{"formula": "Ir3La", "sg": "R-3m, no. 166", "case": "(01-12) surface", "xc": "r²SCAN", "surface energy [J/m2]": 1.90}